crystal & functional & remark & thermodynamic energy threshold E_thr at 0 K [eV] \\
\hline
gas-phase dissociative ionization e⁻ + CoMe2 → CoMe + CH3⁺ + 2 e⁻ & B2GP-PLYP-D3(BJ)//ωB97X-D3(BJ) & not checked against measurements; spin-contaminated; an electronic state is unsure & 12.22 \\
the gas-phase ion-pair formation e⁻ + WOF4(OMe2) → WOF4⁻ + Me2O⁺ + e⁻ & ωB97M-V//ωB97X-D3(BJ) & not checked against measurements & 8.17 \\
gas-phase dissociative ionization e⁻ + TeH(NEtMe) → TeH⁺ + NEtMe + 2 e⁻ & ωB97M-V//ωB97X-D3(BJ) & not checked against measurements & 10.66 \\
the gas-phase dissociative ionization e⁻ + WOCl4(AsH3) → WOCl3(AsH3) + Cl⁺ + 2 e⁻ & PBE0-D3(BJ)//ωB97X-D3(BJ) & not checked against measurements & 15.55 \\